Calculated properties

In$_2$S (Cmcm), -3% biaxial strain in the (001) plane by DFT (r2SCAN) => minimum optical phonon frequency ω$_{min}$ at the Γ point (imaginary modes negative) -55.31 cm-1
KICl$_2$ (R$\bar{3}$m), on the lattice of RbICl2 by DFT (r2SCAN) => minimum optical phonon frequency ω$_{min}$ at the Γ point (imaginary modes negative) 14.94 cm-1
cubic InP (F$\bar{4}$3m), -2% biaxial strain in the (110) plane by Vashishta (force field) => minimum optical phonon frequency ω$_{min}$ at the Γ point (imaginary modes negative) 333.1 cm-1
Sc$_3$Bi$_2$Se (Immm) by MACE-MPA-0 (machine-learned potential) => minimum optical phonon frequency ω$_{min}$ at the Γ point (imaginary modes negative) 47.92 cm-1